Computed values

- HfO₂(1̄11) (monoclinic, hydroxylated, 2.3 terminal OH nm⁻² + 2.3 bridging OH nm⁻²), surface O atom (bonded to H and Hf, and to Si of the adsorbate; donating an H bond to Br; 0.1 Å above the adsorbate-free surface's top heavy atom) beside reacted SiBr4 (split into Br3Si (on Hf and O) and Br (on Hf)), surface coverage 0.76 nm⁻²: r2SCAN ΔSCF on r2SCAN+rVV10 geometries (remark: its lab check passed, but had no case like this; other products may be lower) core-level O 1s binding energy (from the vacuum level of the adsorbate-free surface, calibrated to one measured line) 537.65 eV, core-level O 1s binding-energy shift (relative to the substrate's own line) 2.44 eV, initial-state part of the O 1s shift (relative to the substrate's own line) 1.48 eV, final-state (screening) part of the O 1s shift (relative to the substrate's own line) 0.96 eV
- low (α) cristobalite SiO₂(101) with 4.9 Si-H per nm², O atom (in OH; bonded to H, and to Si of the surface; accepting an H bond from O) of reacted O3 (split into OH (with H from the slab, on Si) and HO2 (with H from the slab, on Si)), surface coverage 0.61 nm⁻²: HSE06 ΔSCF on r2SCAN+rVV10 geometries (remark: its lab check passed, but had no case like this; other products may be lower) core-level O 1s binding energy (from the vacuum level of the adsorbate-free surface, calibrated to one measured line) 538.67 eV, core-level O 1s binding-energy shift (relative to the substrate's own line) 1.04 eV